First-principles data

Calculations on MgS2 in Pa-3 with r2SCAN meta-GGA (remark: without LO-TO splitting) yield a maximum zone-center phonon frequency (no LO-TO splitting) of 501 cm⁻¹.